compound & symmetry & case & method & remark & result \\
\hline
Cs$_{2}$ZrI$_{3}$Cl$_{3}$ & Fmm2 & - & r2SCAN & - & volume 40.2 Å^3/atom \\
Sn$_{3}$Si$_{2}$GeN$_{8}$ & Cm & under 10 GPa & r2SCAN+D3(BJ) & - & conduction-band effective mass 0.32 m_e \\
CeLaCd$_{3}$Pb$_{3}$ & P$\bar{4}$m2 & -2.4% (100) biaxial strain & rev-vdW-DF2 & - & D(E) averaged from about 0.2 eV below to about 0.2 eV above E$_{F}$ 1.246 states/eV per atom \\
Ti$_{2}$Pt$_{2}$Se$_{7}$Te & P3m1 & - & r2SCAN+rVV10 & - & calculated band gap 0.00 eV \\
NbWCo$_{10}$ & P312 & under 1.5 GPa & TM & - & magnetization M 0.97 μ_B/atom \\
MgCa & Pm$\bar{3}$m & - & GW (G0W0@PBE) & doubtful & mean Fermi velocity ⟨v$_{F}$⟩ 6.390 10⁵ m/s \\
Zr$_{3}$Pd$_{2}$Ni$_{2}$Bi$_{2}$Sb$_{2}$ & Pm & - & r2SCAN & - & cell parameter a 7.090 Å; length of lattice vector b 4.240 Å; cell length c 7.651 Å; ρ 9.139 g/cm³; nearest-neighbor distance averaged over all atoms 2.663 Å; lattice angle β of the conventional cell 91.75 ° \\
Pd2CuSn & Fm-3m & - & PBEsol & - & heat of formation -0.42 eV per atom \\
Y2Co4Si3P & P4mm & spins ferromagnetic & r2SCAN & doubtful & volume 14.3 Å^3/atom \\
cubic TiAl$_{3}$ & - & uniaxially strained by -3% along [110] & PBEsol & without LO-TO splitting & maximum zone-center phonon frequency (no LO-TO splitting) 380 cm⁻¹ \\
C4H24F12N12Zr2 & P-1 & - & HSE06 & doubtful: this method may have relaxed the cell to another structure than the given one & volume 11.4 Å^3/atom \\
ZrPd$_{2}$Cu & I4/mmm & - & SevenNet-l3i5 (machine-learned potential) & - & lowest q = 0 optical phonon frequency ν$_{opt}$ (minus sign if imaginary) 116.8 cm⁻¹ \\